First-principles data

We ran rev-vdW-DF2//r2SCAN+rVV10 on InMe3 adsorbed on Si(100)-(2×1), with one H on each dimer atom (coverage 0.85 per nm², reacted: split into InCH3 (on Si) and 2 × CH3 (on Si), 2 In-C bonds opened) (remark: not checked against measurements; other products may be lower) and found that its reactive chemisorption energy, gas-phase reference (negative = exothermic) is -1.36 eV. When MoF6 adsorbed on the clean m-HfO2(-111) surface (coverage 0.76 per nm², reacted: split into MoF5 (on Hf and O) and F (on Hf), 1 Mo-F bond opened) is calculated with ωB97M-V//r2SCAN+rVV10 (remark: not checked against measurements; other products may be lower), the reactive chemisorption energy, gas-phase reference (negative = exothermic) is -3.44 eV.